| compound | space group | method | result |
|---|---|---|---|
| Sr2AuAl | #160 | WC | C13 18.82 GPa; C33 21.94 GPa; C44 4.36 GPa; ν (Hill average) 0.363; polycrystalline longitudinal elastic wave velocity vl 2.730 km s⁻¹; polycrystalline transverse sound velocity 1.267 km s⁻¹ |
| SrCaNCl | P-3m1 | DFT-LDA | C13 35.11 GPa; C33 124.6 GPa; C44 36.09 GPa; ν (Hill average) 0.250; polycrystalline longitudinal elastic wave velocity vl 5.680 km s⁻¹; polycrystalline transverse sound velocity 3.278 km s⁻¹ |
| HfPt2Se6 | R-3 | rVV10 | C13 22.67 GPa; C33 33.20 GPa; C44 12.45 GPa; ν (Hill average) 0.292 |
| CdAlAsS | R3m | DFT (PBEsol) | C13 41.80 GPa; C33 124.0 GPa; C44 23.92 GPa; ν (Hill average) 0.316; polycrystalline longitudinal elastic wave velocity vl 4.896 km s⁻¹; polycrystalline transverse sound velocity 2.539 km s⁻¹ |
| BaHfBi2 | #166 | DFT (PBEsol) | C13 40.28 GPa; C33 79.87 GPa; C44 40.49 GPa; ν (Hill average) 0.289; polycrystalline longitudinal elastic wave velocity vl 2.964 km s⁻¹; polycrystalline transverse sound velocity 1.614 km s⁻¹ |
| MgBeZn2Te4 | #160 | DFT (PBEsol) | C13 28.37 GPa; C33 93.44 GPa; C44 16.81 GPa; ν (Hill average) 0.307; polycrystalline longitudinal elastic wave velocity vl 3.867 km s⁻¹; polycrystalline transverse sound velocity 2.039 km s⁻¹ |
| HfAu3 | #139 | DFT (PBEsol) | C13 165.8 GPa; C33 207.5 GPa; C44 86.04 GPa; intraband plasma frequency ωp (isotropic average) 5.457 eV; in-plane Drude plasma frequency 5.838 eV; ωp ∥ c 4.601 eV |
| SrAgO2 | #123 | DFT (PBEsol) | C13 29.28 GPa; C33 138.3 GPa; C44 27.54 GPa; ν (Hill average) 0.286; polycrystalline longitudinal elastic wave velocity vl 5.214 km s⁻¹; polycrystalline transverse sound velocity 2.853 km s⁻¹ |